Computed values

crystal & symmetry & system & functional & remark & result \\
\hline
wurtzite InN & P63mc & -2.25% biaxial strain in the (0001) plane & LAK & - & lowest zone-center optical phonon frequency (negative if imaginary) 90.71 cm⁻¹ \\
NaAlNb2O6 & P4/mmm & - & MACE-MPA-0 (machine-learned potential) & - & lowest zone-center optical phonon frequency (negative if imaginary) -181.2 cm⁻¹ \\
Zr$_{3}$Ni$_{3}$Sb$_{4}$ & #220 & at 7.5 GPa & DFT (PBEsol) & - & lowest zone-center optical phonon frequency (negative if imaginary) 94.91 cm⁻¹ \\
Sc$_{2}$AlN$_{3}$ & #71 & under +2.25% shear between [001] and [100] & PET-OMAD-S (machine-learned potential) & - & lowest zone-center optical phonon frequency (negative if imaginary) 135.0 cm⁻¹ \\
Li$_{2}$H$_{2}$OS & #6 & - & SevenNet-l3i5+D3(BJ) (machine-learned potential) & - & lowest zone-center optical phonon frequency (negative if imaginary) -181.8 cm⁻¹ \\
MnZnO$_{2}$ & #156 & - & MACE-MPA-0 (machine-learned potential) & not the ground state & lowest zone-center optical phonon frequency (negative if imaginary) 55.98 cm⁻¹ \\
ordered Sn$_{0.5}$Ge$_{0.5}$ & #12 & (001) plane strained biaxially by +2.25% & DFT (PBEsol) & - & lowest zone-center optical phonon frequency (negative if imaginary) 40.47 cm⁻¹ \\
Hf$_{4}$GeAlC$_{2}$ & #187 & - & SevenNet-l3i5 (machine-learned potential) & - & lowest zone-center optical phonon frequency (negative if imaginary) 45.19 cm⁻¹ \\
Ti2HfO5 & Cm & - & MACE-MPA-0 (machine-learned potential) & - & lowest zone-center optical phonon frequency (negative if imaginary) 62.70 cm⁻¹ \\
Ti2Ga & P63/mmc & at 7.5 GPa & DFT (r2SCAN) & - & lowest zone-center optical phonon frequency (negative if imaginary) 115.4 cm⁻¹ \\
Cu$_{2}$ZnHfS$_{4}$ & #82 & - & DFT (PBEsol) & - & lowest zone-center optical phonon frequency (negative if imaginary) 63.83 cm⁻¹ \\
ordered Zr$_{0.25}$Ti$_{0.75}$O$_{2}$ & #65 & under +3% shear between [100] and [010] & SevenNet-l3i5 (machine-learned potential) & - & lowest zone-center optical phonon frequency (negative if imaginary) -138.9 cm⁻¹ \\
ordered Ge$_{0.75}$Si$_{0.25}$S$_{2}$ & #166 & - & PET-OMAD-S (machine-learned potential) & - & lowest zone-center optical phonon frequency (negative if imaginary) 95.43 cm⁻¹ \\
ordered Ge$_{0.5}$Si$_{2.5}$N$_{4}$ & #6 & - & DFT (PBE) & - & lowest zone-center optical phonon frequency (negative if imaginary) 152.5 cm⁻¹ \\
Sb$_{2}$Te$_{3}$ & #166 & at 2 GPa & PET-MAD-S 1.6+D3(BJ) (machine-learned potential) & - & lowest zone-center optical phonon frequency (negative if imaginary) 56.24 cm⁻¹ \\
Mg4SSeTe2 & R3m & - & PET-OMAD-S (machine-learned potential) & - & lowest zone-center optical phonon frequency (negative if imaginary) 29.55 cm⁻¹ \\
MgI2 & - & sheet, -1.6% uniaxial strain in its plane, at right angles to a shortest lattice vector & DFT (PBEsol) & - & lowest zone-center optical phonon frequency (negative if imaginary) 62.42 cm⁻¹ \\
Ba$_{2}$SrTi$_{3}$O$_{9}$ & #38 & - & MACE-MPA-0 (machine-learned potential) & - & lowest zone-center optical phonon frequency (negative if imaginary) -84.69 cm⁻¹ \\
ordered Sc$_{0.5}$In$_{0.5}$N & #166 & - & DFT (PBE) & - & lowest zone-center optical phonon frequency (negative if imaginary) 121.0 cm⁻¹ \\
Sn$_{4}$S$_{2}$SeTe & #65 & - & PET-OMAD-S (machine-learned potential) & - & lowest zone-center optical phonon frequency (negative if imaginary) -88.97 cm⁻¹ \\
Sn$_{3}$MgO$_{4}$ & #38 & - & PBE+D3(BJ) & - & lowest zone-center optical phonon frequency (negative if imaginary) 76.94 cm⁻¹; mean electronic dielectric constant ε$_{∞}$ 6.446 \\
nickeline (NiAs) & - & (0001) plane strained biaxially by -1.6% & SevenNet-0 (machine-learned potential) & - & lowest zone-center optical phonon frequency (negative if imaginary) 104.9 cm⁻¹ \\
Sr$_{3}$CdF$_{8}$ & #221 & keeping the Ca$_{3}$CdF$_{8}$ lattice & DFT (PBE) & - & lowest zone-center optical phonon frequency (negative if imaginary) 124.2 cm⁻¹; mean electronic dielectric constant ε$_{∞}$ 2.427; polarization-averaged long-wavelength refractive index 1.558; birefringence Δn (n$_{e}$ − n$_{o}$) 0.000 \\
MgHg$_{2}$Zn$_{3}$Se$_{6}$ & #157 & - & PET-OMat-S+D3(BJ) (machine-learned potential) & - & lowest zone-center optical phonon frequency (negative if imaginary) 29.68 cm⁻¹ \\
Al2PAs & Pmn21 & - & PET-OMat-S+D3(BJ) (machine-learned potential) & - & lowest zone-center optical phonon frequency (negative if imaginary) 83.09 cm⁻¹ \\
Mg3Y2Sb4 & P-43m & - & MACE-MPA-0 (machine-learned potential) & - & lowest zone-center optical phonon frequency (negative if imaginary) 31.78 cm⁻¹ \\
Sc2ZnSn & P4/mmm & on the lattice of Sc2ZnPb & SevenNet-l3i5 (machine-learned potential) & - & lowest zone-center optical phonon frequency (negative if imaginary) 69.32 cm⁻¹ \\
Cs2RbI3 & I4/mmm & - & DFT (PBEsol) & - & lowest zone-center optical phonon frequency (negative if imaginary) 19.81 cm⁻¹; mean electronic dielectric constant ε$_{∞}$ 2.869 \\
HfNbO4 & I41/amd & - & SevenNet-0 (machine-learned potential) & - & lowest zone-center optical phonon frequency (negative if imaginary) -159.7 cm⁻¹ \\
Au$_{2}$In$_{3}$Sn & #160 & - & PET-OMAD-S (machine-learned potential) & - & lowest zone-center optical phonon frequency (negative if imaginary) 27.09 cm⁻¹ \\
half-Heusler TaFeSb & - & - & DFT (LDA) & - & lowest zone-center optical phonon frequency (negative if imaginary) 187.9 cm⁻¹ \\
AlZn & #187 & - & PET-OMAD-S (machine-learned potential) & - & lowest zone-center optical phonon frequency (negative if imaginary) 117.3 cm⁻¹ \\